First-principles data

According to DFT-PBEsol, In$_{7}$P$_{2}$As$_{3}$Sb$_{2}$ in R3m (-0.75% uniaxial strain along [1-100]) has an elastic strain energy of 0.213 meV atom⁻¹ and an applied uniaxial stress (σ > 0 for tension) of -0.408 GPa. At the r2SCAN+D3(BJ) level, In$_{2}$Al$_{2}$PAsSb$_{2}$ in Fmm2 (+2% uniaxial strain along [100]) shows an elastic strain energy of 2.918 meV atom⁻¹ and an applied uniaxial stress (σ > 0 for tension) of 1.677 GPa. According to DFT-r2SCAN, Cd5S4Se in Cm (+3% uniaxial strain along [010]) has an elastic strain energy of 3.346 meV atom⁻¹ and an applied uniaxial stress (σ > 0 for tension) of 1.370 GPa. At the r2SCAN+D3(BJ) level, cadmium silicon phosphide chalcopyrite (+1.5% uniaxial strain along [100]) shows an elastic strain energy of 1.225 meV atom⁻¹ and an applied uniaxial stress (σ > 0 for tension) of 1.266 GPa. At the r2SCAN+D3(BJ) level, CdI2-type SiS2 in P-3m1 (+1.5% uniaxial strain along [11-20]) shows an elastic strain energy of 2.437 meV atom⁻¹ and an applied uniaxial stress (σ > 0 for tension) of 2.908 GPa. According to vdW-DF2, barium tantalum oxide (Ba$_{2}$Ta$_{2}$O$_{7}$) in Imma (+2.4% shear strain between [001] and [010]) has an elastic strain energy of 2.501 meV atom⁻¹ and a shearing stress of 2.110 GPa. At the GFN1-xTB (tight binding) level, fluorite-type cobalt disilicide in Fm$\bar{3}$m (+1% biaxial strain in the (110) plane) shows an elastic strain energy of 1.742 meV atom⁻¹ and a half-trace of the in-plane stress tensor (compression negative) of 1.855 GPa. At the PET-OMat-S (machine-learned potential) level, the Fe-Ga-Al compound Fe$_{3}$GaAl$_{2}$ in P4/mmm (-1.2% biaxial strain in the (001) plane) shows an elastic strain energy of 1.754 meV atom⁻¹ and a half-trace of the in-plane stress tensor (compression negative) of -1.994 GPa. At the DFT (LDA) level, silver tin antimonide (Ag$_{4}$SnSb) in P4/mmm (+1.5% biaxial strain in the (110) plane) (remark: doubtful) shows an elastic strain energy of 4.205 meV atom⁻¹. According to PET-OMat-S+D3(BJ) (machine-learned potential), YWN3 in R3c (-3% uniaxial strain along [11-20], other dimensions held) has an elastic strain energy of 13.66 meV atom⁻¹ and an applied uniaxial stress (σ > 0 for tension) of -12.34 GPa. At the rev-vdW-DF2 level, WSSe in R3m (+1.5% biaxial strain in the (0001) plane, other dimensions held) shows an elastic strain energy of 6.831 meV atom⁻¹ and a half-trace of the in-plane stress tensor (compression negative) of 3.689 GPa. According to MACE-MPA-0 (machine-learned potential), Mg4SeTe3 in R3m (-2.4% biaxial strain in the (0001) plane, other dimensions held) has an elastic strain energy of 11.68 meV atom⁻¹ and a half-trace of the in-plane stress tensor (compression negative) of -2.563 GPa. According to PET-OMat-S (machine-learned potential), alpha-zinc diphosphide (-0.75% uniaxial strain along [001]) has an elastic strain energy of 0.323 meV atom⁻¹ and an applied uniaxial stress (σ > 0 for tension) of -0.701 GPa. At the DFT-r2SCAN level, AlSb in F-43m (+2.25% shear strain between [110] and [001]) shows an elastic strain energy of 1.922 meV atom⁻¹ and a shearing stress of 0.929 GPa. According to DFT-PBEsol, scandium(III) selenide (Sc$_{2}$Se$_{3}$) in Immm (+1% uniaxial strain along [010], other dimensions held) has an elastic strain energy of 1.001 meV atom⁻¹ and an applied uniaxial stress (σ > 0 for tension) of 1.521 GPa. According to DFT-r2SCAN, rutile stannic oxide in P4$_{2}$/mnm (-3% uniaxial strain along [001]) has an elastic strain energy of 12.35 meV atom⁻¹ and an applied uniaxial stress (σ > 0 for tension) of -10.79 GPa. At the PET-OMat-S (machine-learned potential) level, platinum boride (Pt$_{2}$B) in P6$_{3}$/mmc (+3.38% shear strain between [0001] and [11-20]) shows an elastic strain energy of 0.662 meV atom⁻¹ and a shearing stress of 0.452 GPa. At the DFT (LDA) level, Ga$_{2}$TeS in P$\bar{3}$m1 (+6.75% shear strain between [1-100] and [0001]) shows an elastic strain energy of 2.608 meV atom⁻¹ and a shearing stress of 0.084 GPa. According to PET-OMAD-S (machine-learned potential), Ge$_{6}$SiC in P3m1 (-1.5% biaxial strain in the (0001) plane) has an elastic strain energy of 4.660 meV atom⁻¹ and a half-trace of the in-plane stress tensor (compression negative) of -2.601 GPa. According to r2SCAN+D3(BJ)-ATM, Na$_{2}$GeMoN$_{4}$ in I$\bar{4}$ (+1.6% uniaxial strain along [001]) has an elastic strain energy of 0.612 meV atom⁻¹ and an applied uniaxial stress (σ > 0 for tension) of 0.886 GPa. At the PET-OMAD-S (machine-learned potential) level, the Ti-Au compound Ti$_{3}$Au in P4/mmm (-1% biaxial strain in the (001) plane) shows an elastic strain energy of 0.607 meV atom⁻¹ and a half-trace of the in-plane stress tensor (compression negative) of -0.644 GPa. According to DFT-r2SCAN, wurtzite beryllium telluride in P6$_{3}$mc (+1.5% biaxial strain in the (11-20) plane, other dimensions held) has an elastic strain energy of 4.638 meV atom⁻¹ and a half-trace of the in-plane stress tensor (compression negative) of 2.139 GPa. At the PET-OMat-S (machine-learned potential) level, scandium gallium nitride (Sc$_{6}$Ga$_{2}$N) in Fm$\bar{3}$m (+1% biaxial strain in the (001) plane, other dimensions held) shows an elastic strain energy of 2.284 meV atom⁻¹ and a half-trace of the in-plane stress tensor (compression negative) of 1.863 GPa. According to HSEsol, GaIn$_{2}$Te$_{2}$Se in P$\bar{3}$m1 (+1.5% biaxial strain in the (11-20) plane) has an elastic strain energy of 2.899 meV atom⁻¹ and a half-trace of the in-plane stress tensor (compression negative) of 1.255 GPa. According to DFT (LDA), HP-bismuth(III) oxide (+1.6% biaxial strain in the (10-10) plane) has an elastic strain energy of 2.827 meV atom⁻¹ and a half-trace of the in-plane stress tensor (compression negative) of 1.768 GPa. According to PET-OMAD-S (machine-learned potential), monoclinic In<sub>2</sub>AlGaAs<sub>2</sub>Sb<sub>2</sub> in Pm, no. 6 (ε<sub>biax</sub> = +3% in the (001) plane, all other strains zero) has an elastic strain energy of 17.98 meV atom⁻¹ and a half-trace of the in-plane stress tensor (compression negative) of 3.184 GPa. According to MACE-MPA-0 (machine-learned potential), Sn$_{3}$GeSi in R3m (+3.6% shear strain between [1-100] and [0001]) has an elastic strain energy of 1.445 meV atom⁻¹ and a shearing stress of 0.429 GPa. According to DFT-PBEsol, HfSiO4 in I41/amd (+4.5% shear strain between [110] and [001]) has an elastic strain energy of 7.566 meV atom⁻¹ and a shearing stress of 5.042 GPa. According to rigid-ion Morse (force field), magnesium orthotitanate (Mg$_{2}$TiO$_{4}$) in P$\bar{3}$m1 (+4.5% shear strain between [1-100] and [0001]) has an elastic strain energy of 3.543 meV atom⁻¹ and a shearing stress of 2.169 GPa. According to PET-OMat-S (machine-learned potential), B2NP in P-4m2 (+1.6% biaxial strain in the (001) plane) has an elastic strain energy of 6.849 meV atom⁻¹ and a half-trace of the in-plane stress tensor (compression negative) of 7.750 GPa. According to DFT-r2SCAN, Pb4SnSe2Te3 in R3m (-4.5% biaxial strain in the (0001) plane) has an elastic strain energy of 29.95 meV atom⁻¹ and a half-trace of the in-plane stress tensor (compression negative) of -3.238 GPa. At the DFT-r2SCAN level, Hg$_{2}$GeSiAs$_{4}$ in I$\bar{4}$ (-2% uniaxial strain along [001]) shows an elastic strain energy of 1.533 meV atom⁻¹ and an applied uniaxial stress (σ > 0 for tension) of -0.967 GPa.